First-principles data

Within BEEF-vdW, monoclinic Co4Fe4Pd3PtNi4 (No. 12) is found to have a density of states N(E) averaged over approximately EF ± 0.4 eV of 0.900 states/eV per atom, a spin polarization near the Fermi level of -65.52 % and a largest on-site spin moment of 2.808 μB. Within HSE06, neutral Au_{i} in trigonal AuCu5Sn3Bi3 (No. 156) (supercell of 36 atoms) is found to have a density of states N(E) averaged over approximately EF ± 0.4 eV of 0.328 states/eV per atom.